Calculated properties

When a (101) film of CdO (about 10 Å thick, with Zn for the outermost Cd) is calculated with GGA-PBEsol, the theoretical bandgap energy is 0.84 eV. We ran r2SCAN meta-GGA on a neutral N-on-P antisite (next to 4 Al) in Ga3Al2N2P3 [I-4m2] (50-atom cell, from the pure elements) and found that its E_f is -1.29 eV. We ran mBEEF on NbCo4Ni [F-43m] and found that its density of states within about 0.4 eV of the Fermi energy is 1.035 states/eV per atom, its spin polarisation in the vicinity of the Fermi level is -57.49 % and its largest local spin magnetic moment μ_spin is 1.639 Bohr magnetons. When Rh substituting for In in CuInTe2 [I-42d] (1 in 8) is calculated with HSE06 hybrid DFT, the theoretical highest occupied to lowest unoccupied eigenvalue gap is 0.000 eV. When Cl_C (site 1 of 2) in Ta₄AlC₃ [P6₃/mmc] (16.7% Cl) is calculated with DFT-LDA, the density of states within about 0.4 eV of the Fermi energy is 0.365 states/eV per atom. When a (110)-oriented surface of VCr₂Mn [F4̄3m] (6.0 Å film) is calculated with r2SCAN+rVV10 (remark: doubtful: the run may have ended in a false, metastable or unconverged electronic or spin state), the magnetization M is 1.47 μB/atom. We ran PET-OMAD-S (machine-learned potential) on In_Sr⁰ (17-fold site) in Sr₃Ag₂In₉ [C2/m] (28-atom cell, from the pure elements) and found that its E_f is 1.97 eV. When Ba2AgIn7 [P-4m2] is calculated with r2SCAN+SOC, the density of states within about 0.4 eV of the Fermi energy is 0.360 states/eV per atom. We ran r2SCAN meta-GGA on V_Ti⁰ in Li₂BaTiO₄ [I4̄2m] (32-atom cell, from the pure elements) (remark: doubtful) and found that its E_f is 14.86 eV. We ran rev-vdW-DF2 on Ga_Mo in TaMoSi₂C₄ [P3m1] (1 in 4) (remark: doubtful: it includes the strain energy of another functional's geometry) and found that its ΔE_sub is 0.60 eV. When Cd_Zn in YHfZn₂ [P4/mmm] (1 in 16) is calculated with r2SCAN meta-GGA, the a-axis lattice constant is 3.406 Å, the c is 6.929 Å, the average distance from the dopant site to its 13 nearest neighbors is 3.146 Å and the atomic volume change ΔΩ/Ω0 is 1.062 %. As measured, ZrW2 (Fd-3m) has a band gap of 0 eV (a metal, no gap). When ZrW₂ [P6₃/mmc] is calculated with HISS, the theoretical bandgap energy is 0.00 eV.